DFT results

Q: What does PBE0-D3(BJ)//ωB97X-D3(BJ) give for gaseous RhS2⁺ (triplet, rearranged, cation of: rhodium disulfide) (remark: the singlet is spin-contaminated, so the true gap is probably about twice this; a ground state's spin is unsure)?
A: The ΔE$_{elec}$(singlet − triplet) is 0.02 eV.